First-principles data

formula; symmetry; theory; theoretical Eg^dir [eV]
BaCuSe3Y; No. 11; HISS; 1.863